Calculations on B2 InTe(111) surface with r²SCAN+rVV10 yield a work function φ of 4.9 eV. Calculations on K2Cr3Te6(001) surface in C2/m with r²SCAN+rVV10 yield a work function φ of 1.6 eV.